Computed values

DFT (LDA) run on trigonal NaFeAlH₆ (P312), neutral oxygen in an interstitial position, calculated in a cell of 72 atoms (remark: doubtful: the cell's symmetry or starting geometry may have kept it from a lower structure) finished: largest spin moment on one atom = 0.372 μB
hybrid DFT (HSE06) run on trigonal GaAl₃PAs₃ (P3m1), neutral aluminum monovacancy (next to 4 As), calculated in a cell of 32 atoms (remark: doubtful: a hybrid seldom loses a moment, so this one has probably kept a false state from its start) finished: calculated widest gap near the Fermi level = 1.441 eV, calculated gap between filled and empty levels = 0.000 eV, net spin moment of the cell = 0.000 μB, largest spin moment on one atom = 0.000 μB
optB86b-vdW run on Hf6CuAs2 (P31m), neutral Hf vacancy (11-fold site), 27-atom cell, from the pure elements (remark: doubtful: it includes the strain energy of another functional's geometry) finished: formation energy = 2.99 eV
SG4 run on MgCd2STe2 (P3m1), (11-20) surface, 8.8 Å film (remark: doubtful: it includes the strain energy of another functional's geometry) finished: surface energy = 0.24 J/m2
MS1 run on CsO3Br (R3m) (remark: doubtful: it includes the strain energy of another functional's geometry) finished: formation energy = -0.71 eV/atom; vs experimental value: formation enthalpy -376 kJ/mol, or -0.779 eV/atom (hexagonal)
DFT-PBEsol run on monoclinic Sr₂SnS₃ (C2/c), (110)-oriented surface, film thickness 10.8 Å finished: mean distance to the nearest neighbour = 2.704 Å, distance between the film's outermost nuclei = 10.14 Å, shortest distance between two atoms = 2.515 Å
hybrid DFT (HSE06) run on tetragonal ScZrGe (P4/nmm) (remark: doubtful: it includes the strain energy of another functional's geometry) finished: formation energy = -0.77 eV/atom
MS0 run on FeB (Cmcm), Co substituting for Fe, 1 in 12 finished: density of states within about 0.4 eV of the Fermi level = 0.424 states/eV per atom, spin polarisation near the Fermi level = -31.42 %, net spin moment of the cell = 19.64 μB, largest spin moment on one atom = 1.837 μB
DFT (r2SCAN) run on hexagonal Hf₃Ti₂Pt₃ (P6₃/mcm), neutral hafnium monovacancy, 32-atom supercell, referenced to the pure elements finished: formation energy = 3.69 eV
r2SCAN+SOC run on orthorhombic CaLa₂Cu₄Si₄ (Immm), neutral copper on the silicon site (3-fold site), 33-atom supercell, referenced to the pure elements (remark: doubtful: it includes the strain energy of another functional's geometry) finished: formation energy = 1.44 eV
DFT (r2SCAN) run on FeNiPt5 (Imm2) (remark: doubtful: it includes the strain energy of another functional's geometry) finished: energy of mixing from FeNi6 and FePt6 in the Immm structure = -33.69 meV/atom
r2SCAN+rVV10 run on A15 Cr₃Ir finished: density of states within about 0.4 eV of the Fermi level = 1.288 states/eV per atom
DFT-PBEsol run on orthorhombic Zr₄SiC₂ (Cmcm) finished: density of states within about 0.4 eV of the Fermi level = 0.496 states/eV per atom, shear modulus (Hill average) = 100.5 GPa, Young's modulus (Hill average) = 252.4 GPa, Poisson's ratio (Hill average) = 0.255, longitudinal speed of sound in a polycrystal = 6.979 km/s, transverse speed of sound in a polycrystal = 4.000 km/s
hybrid DFT (HSE06) run on Ru4Rh (P-3m1), Pt substituting for Ru (site 1 of 4), 12.5% Pt finished: density of states within about 0.4 eV of the Fermi level = 0.786 states/eV per atom
rSCAN run on L12 Pd3Sn (Pm-3m), Fe substituting for Pd, 1 in 24 (remark: doubtful: the moment doesn't fit the electron count, so bands are partly filled on this k-mesh) finished: net spin moment of the cell = 3.11 μB, largest spin moment on one atom = 3.187 μB
hybrid DFT (HSE06) run on orthorhombic In₃GaAs₃Sb (Pmm2), silicon at the arsenic position (next to 2 Ga and 2 In), sublattice concentration 1/12 finished: calculated gap between filled and empty levels = 0.000 eV
PET-OMat-S (machine-learned potential) run on trigonal TiVInC (P3̄m1), neutral vanadium monovacancy, 32-atom supercell, referenced to the pure elements finished: formation energy = 3.15 eV
PBEsol+DMFT run on orthorhombic NbNiAs (Pnma), (100)-oriented surface, film thickness 9.4 Å finished: calculated band gap = 0.00 eV
hybrid DFT (HSE06) run on triclinic TlC₄O₂F₂ (P1̄) (remark: doubtful: it relaxed to a cell whose proportions differ from the given one's by over 8%) finished: calculated widest gap near the Fermi level = 4.460 eV, calculated gap between filled and empty levels = 4.460 eV
DFT (r2SCAN) run on HfTi2Pt4Sb4 (I-42m), Nb substituting for Ti, 1 in 8 (remark: doubtful: the moment doesn't fit the electron count, so bands are partly filled on this k-mesh) finished: net spin moment of the cell = 0.748 μB, largest spin moment on one atom = 0.440 μB
DFT (r2SCAN) run on trigonal GaAl₅As₅Sb (P3m1), neutral arsenic monovacancy (site 2 of 5), 48-atom supercell, referenced to the pure elements (remark: doubtful) finished: formation energy = 3.34 eV
DFT (r2SCAN) run on orthorhombic Ir₂Si (Pnma), (001)-oriented surface, film thickness 15.3 Å finished: surface energy = 2.16 J/m2
r2SCANh run on monoclinic aluminium niobate (P2/c), neutral aluminum monovacancy, calculated in a cell of 48 atoms finished: calculated widest gap near the Fermi level = 3.121 eV, calculated gap between filled and empty levels = 0.143 eV, net spin moment of the cell = 3 μB, largest spin moment on one atom = 0.692 μB
HISS run on hexagonal ScCuIn (P6̄2m) finished: density of states within about 0.2 eV of the Fermi level = 0.262 states/eV per atom
mBEEF run on rhombohedral Y₄RuCu₂Zn (R3̄m), cadmium at the copper position, sublattice concentration 1/8 (remark: doubtful: it includes the strain energy of another functional's geometry) finished: substitution energy = -0.18 eV
hybrid DFT (HSE06) run on tetragonal CaAu₂Ge₂ (I4/mmm), antimony at the germanium position, sublattice concentration 1/10 finished: substitution energy = -0.05 eV
TASK run on W2P3 (C2/m) finished: density of states within about 0.4 eV of the Fermi level = 0.300 states/eV per atom
TASK run on tetragonal KAg₂VO₄ (I4̄2m) finished: mean electron effective mass = 1.20 m_e
r2SCAN+rVV10 run on orthorhombic TiNi₂CuAl₂ (Amm2), neutral boron in an interstitial position, 24-atom supercell, referenced to the pure elements finished: formation energy = 1.57 eV
DFT-PBEsol run on orthorhombic WSSe (Pmma), 2D sheet, 2L finished: ionization energy = 5.15 eV
GAM run on Zr3Ni4Ge2Si2 (Immm) finished: formation energy = -0.89 eV/atom
HSE12 run on tetragonal Ta₅W₄Pt (P4/mmm), (110)-oriented surface, film thickness 9.1 Å (remark: doubtful: it includes the strain energy of another functional's geometry) finished: surface energy = 3.05 J/m2